Formula	System	Method	Remark	Result
amorphous indium-zinc oxide (5:1 In:Zn)	In atom (with a share of the trapped electrons; neighbours O at 2.14, 2.21, 2.22 and 2.32 Å; nearest metal In at 2.85 Å; 2.85 Å from the defect) at interstitial H (charge -1; as a hydroxyl; nearest metals Zn at 2.5 Å, In at 2.6 Å, In at 2.9 Å, In at 2.9 Å and In at 3.0 Å)	r²SCAN	such values missed their lab check, which had only other elements; a learned potential made the glass; it may ionize in a larger cell; metals trap two of the electrons, and in HSE06 such forms are almost never as stable as charge +1	¹¹⁵In quadrupolar coupling constant C_Q -194 MHz; η (EFG) 0.60
layer of (100)-oriented o-Hf<sub>0.5</sub>Zr<sub>0.5</sub>O<sub>2</sub> with an amorphous SiO<sub>2</sub> underlayer	O atom (bonded to 3 Si at 1.80 to 1.86 Å; 4.7 Å from the defect's centre; 4.7 Å into the amorphous SiO2 from the other interface) at an O vacancy (charge +2; 4.6 Å into the amorphous SiO2 from the interface) in a stack	PBEsol ΔSCF on HSE06 geometries	atoms' shifts narrowly missed their lab check; one small model of the interface; the alloy is an ordered stand-in; atoms move off their sites; includes this model's interface dipole	final-state contribution to the O 1s core-level shift relative to the average line inside defect-free orthorhombic Hf<sub>0.5</sub>Zr<sub>0.5</sub>O<sub>2</sub> 1.10 eV
OH-terminated α-cristobalite SiO<sub>2</sub>(101) with 4.9 OH nm⁻² as single silanols	reaction O-Zr(NEtMe)2(OH)* + H2O → O-Zr(NEtMe)(OH)2* + HNEtMe (co-reactant's ligand exchange; following O-H* + Zr(NEtMe)4 → O-Zr(NEtMe)3* + HNEtMe and then O-Zr(NEtMe)3* + H2O → O-Zr(NEtMe)2(OH)* + HNEtMe; the grafted Zr is bonded to one O and one OH of the surface), 1.63 nm² cell	HSE06-D3(BJ)//r2SCAN+rVV10	not checked against measurements	reactant E<sub>ad</sub> (negative for exothermic adsorption) -0.84 eV; ΔE<sub>rxn</sub> (separated reactants → separated products) -0.66 eV; reaction energy from isolated reactants to adsorbed products (before desorption) -1.55 eV; desorption energy E<sub>des</sub> of the gaseous product 0.89 eV
a free-standing (111) film of 5 cation layers cut from monoclinic (P21/c) HfO2	with 1 × (3 O replaced by 2 N) on each face per 49 Å² cell	r2SCAN+rVV10	not checked against measurements	relative change in interlayer spacing from the bulk value for cation layers 1 and 2 (layer 1 at the surface, mean of the two faces) -0.8 %; relative change in interlayer spacing from the bulk value for cation layers 2 and 3 (layer 1 at the surface, mean of the two faces) 0.2 %
amorphous indium-gallium oxide (2:1 In:Ga)	In atom (with a share of the trapped electrons; neighbours O at 2.10, 2.15, 2.24 and 2.41 Å; nearest metal In at 2.81 Å; 2.6 Å from the defect) at interstitial H (charge -1; as a hydroxyl; nearest metals Ga at 2.4 Å, In at 2.5 Å, In at 2.6 Å, In at 2.6 Å and In at 2.9 Å)	LAK ΔSCF on r2SCAN geometries	not checked against measurements; a learned potential made the glass; it may ionize in a larger cell; metals trap two of the electrons, and in HSE06 such forms are almost never as stable as charge +1; without the cell's charged background, about 0.2 eV higher per unit of positive charge	XPS chemical shift ΔE<sub>b</sub> of the In 3d level relative to its mean in the defect-free film -0.72 eV
bare W(110)	C atom (bonded to O and W, and to 3 W of the surface; C-O 1.27 Å, C-W 2.23 Å, C-surface W 2.08 to 2.65 Å) of intact adsorbed W(CO)6, coverage 0.88 per nm²	RPBE ΔSCF on r2SCAN+rVV10 geometries	its lab check passed, but had no case like this; partly dissociated, with a bond stretched by over 18%; at best metastable, as a reacted form is lower	C 1s binding energy (referenced to the Fermi level, calibrated to one measured line) 284.97 eV
the gas-phase ligand exchange Co(Me-amd)2 + BH3 → CoH(Me-amd) + BH2N(C(CH3)(NCH3))(CH3)	Me-amd: N,N'-dimethylacetamidinate	ωB97X-D3(BJ)	-	reaction entropy ΔS<sub>r</sub> (298 K, 1 bar) 47.5 J/(mol K); zero-point energy correction to the reaction enthalpy 4.2 kJ/mol
clean Au(111) single-crystal surface	ordered monolayer of the carboxylic acid C8H8O2 (R-COOH → RCOO* + ½ H2, R = benzyl), 4.58 molecules per nm², 2 per cell	r2SCAN+rVV10 on rev-vdW-DF2 geometries	this kind of calculation missed its lab check; such changes were mostly too negative; without the herringbone reconstruction	work function difference (coated minus uncoated) -0.48 eV